Calculated properties

formula & space group & case & method & average DOS within approximately ±0.4 eV of the Fermi level [states/eV per atom] \\
\hline
MoOSe & #198 & indium incorporated on the molybdenum sublattice, 12.5% In doping & DFT-r2SCAN & 0.718 \\
Lu8Te & #189 & - & DFT-PBEsol & 1.055 \\